Task: estimate the r2SCAN result for a (100) slab of Ca3Zn3Al in Cmcm (Ca3Zn3Al-terminated, with Ca3Zn3Al beneath).
Answer: tensile surface stress averaged over directions 1.2 N/m

Q: What does r²SCAN with HSE06 band edges give for Al replacing Zn in Ca2ZnN2 in I4/mmm (in the growth regime where the defect forms most readily)?
A: The formation energy with Fermi level in mid gap is 1.46 eV.

Q: What does r2SCAN give for a (111) slab of Mg4Rh7P6 in Im-3m (Rh-terminated, with 3 P beneath and, on the other side, terminated by 3 P, with Mg4Rh6 beneath)?
A: The mean surface energy is 1.30 J/m² and the mean tensile surface stress averaged over directions is 1.5 N/m.

Task: estimate the r²SCAN+rVV10 result for AlVTe2O8 in P2_1/c.
Answer: layer thickness between outermost nuclei 6.41 Å, layer spacing in the crystal 7.21 Å and shortest contact between layers 2.70 Å

Q: What does HSE06 give for a (01-11) slab of ordered CuIn0.5Ga0.5O2 in P-3m1 (terminated by a half-occupied layer of Ga, with O beneath, from the bulk band edges)?
A: The ionization potential is 5.00 eV.

Q: What does r²SCAN+rVV10 give for BiRhS2 in P3m1?
A: The layer thickness between outermost nuclei is 4.99 Å, the layer strain when freed is 0.0 %, the layer spacing in the crystal is 7.84 Å and the shortest contact between layers is 3.41 Å.

Q: What does r2SCAN give for a (10-10) slab of Y10IrAl3 in P6_3/mmc (terminated by a half-occupied layer of Y, with Y beneath)?
A: The work function is 2.94 eV.

Task: estimate the r²SCAN+rVV10 with HSE06 band edges result for O on N's site in AgC3N2H6S in P-1 (site 2i at 0.4 0.26 0.93) (remark: further charges may be stable).
Answer: zero phonon line (hole capture at charge -1) 2.23 eV, relaxation energy (hole capture at charge -1) 0.88 eV, emission peak if radiative (hole capture at charge -1) 1.34 eV and emission width at 300 K (hole capture at charge -1) 0.57 eV

Task: estimate the r²SCAN+rVV10 result for Ba3TiS5 in I4/mcm.
Answer: energy above hull 0.0 meV/atom, cohesive energy 5.22 eV/atom and density 4.19 g/cm³

Q: What does r2SCAN give for a (02-21) slab of Ba3SrIrO6 in R-3c (terminated by O (out of BaSrO2), with Ba, Ir, Ba, O, O, BaSrO2 and O beneath, from the bulk band edges)?
A: The electron affinity is 1.64 eV.

Q: What does r²SCAN with HSE06 band edges give for N replacing Sb in half-Heusler ScPdSb (remark: further charges may be stable)?
A: The unpaired electrons (charge -1) is 1 and the unpaired electrons (charge -2) is 0.00.

Q: What does r2SCAN give for a (100) slab of Fe3Co in I4/mmm (Fe3Co-terminated, with Fe3Co beneath)?
A: The surface energy is 2.63 J/m2.

Task: estimate the r2SCAN result for the (0001) surface of Mg2ScCr3S8 in R-3m (ending in half a plane of Sc over Mg).
Answer: surface energy 0.99 J/m2

Q: What does r2SCAN give for a (10-11) slab of hexagonal CuS (CuS-terminated, with Cu beneath)?
A: The tensile surface stress averaged over directions is 1.0 N/m.

Task: estimate the r2SCAN result for Sb_i migration in HfSiO4 in I4_1/amd (zircon-type, triply positive).
Answer: migration barrier (along [0 0 1]) 1.80 eV and upper bound on the migration barrier (in all three dimensions) 2.40 eV

Q: What does r²SCAN+rVV10 give for a (10-1) slab of TeSeO in P2_1/m (Te-terminated, with O beneath)?
A: The outer atoms move out from slab middle (Te) is -0.02 Å.

Task: estimate the r²SCAN+rVV10 result for a (001) slab of Ba2Sc2Bi2S in I4/mmm (Ba-terminated, with Bi beneath).
Answer: surface energy 0.37 J/m2

Q: What does r²SCAN+rVV10 with HSE06 band edges give for H at an interstitial site in Sr2ZnP2 in Ibam?
A: The transition level above valence band (+1/-1) is 0.86 eV and the transition level below conduction band (+1/-1) is 0.54 eV.

Q: What does r2SCAN give for the (02-21) surface of Ba4RhO6 in R-3c (ending in half a plane of Ba2Rh over O, from the bulk band edges)?
A: The electron affinity is 2.37 eV.

Task: estimate the r²SCAN+rVV10 result for a (100) slab of Ba2MgAl2As4 in C2/m (As-terminated, with Al beneath).
Answer: surface energy 0.84 J/m2

Task: estimate the r2SCAN result for a (100) slab of CuAuF4 in P-1 (terminated by a half-occupied layer of Cu, with F beneath).
Answer: surface energy 0.20 J/m2

Task: estimate the r2SCAN result for a (100) slab of Ga2GeO4 in Ama2 (O-terminated, with Ga beneath, from the bulk band edges).
Answer: electron affinity 2.91 eV

Q: What does r2SCAN give for the (010) surface of CaGa in Cmcm (ending in Ca over Ga)?
A: The work function is 2.72 eV.

Task: estimate the r²SCAN with HSE06 band edges result for Mg replacing Ga in Sr2GaTaO6 in I4/m.
Answer: zero phonon line (electron capture at charge 0) 5.10 eV, relaxation energy (electron capture at charge 0) 1.20 eV, mean phonon energy (electron capture at charge 0) 52 meV, lower bound on the Huang Rhys factor (electron capture at charge 0) 23.1, classical barrier to nonradiative capture (electron capture at charge 0) 3.18 eV and emission peak if radiative (electron capture at charge 0) 3.91 eV